Calculated properties

W in Im-3m, S_W at the 1/2⟨111⟩ screw dislocation, Burgers vector b = 1/2⟨111⟩, ξ = ⟨111⟩, linear defect density of 1 per 8.2 Å by RPBE on PBEsol geometries (remark: the same calculation in r2SCAN missed its lab check) → segregation energy to the dislocation, sign chosen so that positive means attraction 1.12 eV
Ru in P6₃/mmc, Sn_Ru at an edge ⟨a⟩ dislocation with a prismatic glide plane, dislocation with 1/3⟨11-20⟩ Burgers vector on the (1-100) slip plane, line sense along [0001], supercell length 8.5 Å per defect along the line by RPBE on PBEsol geometries (remark: the same calculation in r2SCAN missed its lab check in other metals) → segregation energy to the dislocation, sign chosen so that positive means attraction 1.87 eV
Rh in Fm-3m, substitutional In on the Rh site at the 1/2⟨110⟩ 60° dislocation, slip vector 1/2⟨110⟩ on (111), line sense along ⟨110⟩, one defect per 8.0 Å of dislocation length by DFT-PBEsol (remark: the same calculation in r2SCAN missed its lab check in other metals) → segregation energy to the dislocation, sign chosen so that positive means attraction 0.71 eV
AlN in P6₃mc, O replacing N at a mixed edge–screw threading dislocation with an a+c Burgers vector, slip vector 1/3⟨11-23⟩, slip plane (1-100), line sense [0001], minimum-energy core found, single defect in a cell 10.0 Å long along the line by HSE06 on r2SCAN geometries (remark: the same calculation in r2SCAN missed its lab check in Si; may not be converged with the cell's size) → defect–dislocation binding energy for q = +1, positive for attraction 1.66 eV, defect–dislocation binding energy for q = -1, positive for attraction 4.63 eV
Si in Fd-3m, interstitial Cr at the Frank partial of interstitial type, Burgers vector 1/3⟨111⟩, line along ⟨110⟩, fault plane (111), core structure: 5/7 ring, with every atom fourfold, one defect per 15.4 Å of line by DFT-r2SCAN (remark: this method missed its lab check) → defect–dislocation binding energy for q = +1, positive for attraction 0.38 eV, defect–dislocation binding energy for q = 0, positive for attraction 0.92 eV
Ir in Fm-3m, C on an interstitial site at the 90° (edge) 1/2⟨110⟩ dislocation, slip vector 1/2⟨110⟩ on (111), line sense along ⟨112⟩, one defect per 9.4 Å of dislocation length by RPBE on PBEsol geometries (remark: the same calculation in r2SCAN missed its lab check in other metals) → segregation energy to the dislocation, sign chosen so that positive means attraction 1.54 eV
Ge in Fd-3m, B on Ge's site at the perfect screw dislocation, Burgers vector 1/2⟨110⟩, line along ⟨110⟩, core structure: glide set, reconstructed with a double period, one defect per 16.1 Å of line by HSE06 on r2SCAN geometries (remark: the same calculation in r2SCAN missed its lab check in Si; an electronic state is unsure) → defect–dislocation binding energy for q = -1, positive for attraction 0.07 eV
SiC in P63mc, Si vacancy at the C core of the basal 90° Shockley partial, 4H polytype, Burgers vector 1/3⟨1-100⟩, line along ⟨11-20⟩, glide plane (0001), core structure: glide set, with the double-period reconstruction, one defect per 12.3 Å of line by HSE06 on r2SCAN geometries (remark: the same calculation in r2SCAN missed its lab check in Si; a neighbour fills the vacancy at the core or in the bulk) → Eb to the dislocation (Eb > 0 attractive), EF − E_VBM = 0.49 eV 2.37 eV, Eb to the dislocation (Eb > 0 attractive), EF − E_VBM = 2.91 eV 2.75 eV
GaAs in F-43m, As on Ga's site at the Ga core of the Frank partial of vacancy type, Burgers vector 1/3⟨111⟩, line along ⟨110⟩, fault plane (111), lowest core structure found, one defect per 16.0 Å of line by DFT-r2SCAN (remark: this method missed its lab check in Si) → Eb to the dislocation (Eb > 0 attractive), EF − E_VBM = 0.09 eV 1.38 eV, Eb to the dislocation (Eb > 0 attractive), EF − E_VBM = 0.85 eV 2.63 eV
GaN in P6₃mc, Se_N at a perfect a-type screw dislocation in the basal plane, Burgers vector 1/3⟨11-20⟩, line along ⟨11-20⟩, core structure: shuffle set, in the middle of a six-membered ring, one defect per 12.7 Å of line by DFT-r2SCAN (remark: this method missed its lab check in Si) → Eb to the dislocation (Eb > 0 attractive), EF − E_VBM = 0.16 eV 1.14 eV, Eb to the dislocation (Eb > 0 attractive), EF − E_VBM = 2.15 eV 1.14 eV
Mo in Im-3m, Si_Mo at the 71° mixed 1/2⟨111⟩ dislocation, slip vector 1/2⟨111⟩ on (110), line sense along ⟨111⟩, one defect per 8.1 Å of dislocation length by DFT-PBEsol (remark: the same calculation in r2SCAN missed its lab check in other metals) → segregation energy to the dislocation, sign chosen so that positive means attraction 1.03 eV
InP in F-43m, substitutional As on the P site at the In-core 90° Shockley partial, Burgers vector 1/6⟨112⟩, line along ⟨110⟩, glide plane (111), core structure: glide set, with the double-period reconstruction, one defect per 16.7 Å of line by dielectric-dependent r2SCAN hybrid on r2SCAN geometries (remark: the same calculation in r2SCAN missed its lab check in Si) → defect–dislocation binding energy for q = 0, positive for attraction 0.17 eV
Cu in Fm-3m, V_Cu at a 60° dislocation with Burgers vector 1/2⟨110⟩, slip vector 1/2⟨110⟩ on (111), line sense along ⟨110⟩, one defect per 7.6 Å of dislocation length by r2SCAN on PBEsol geometries (remark: this method missed its lab check) → segregation energy to the dislocation, sign chosen so that positive means attraction 0.33 eV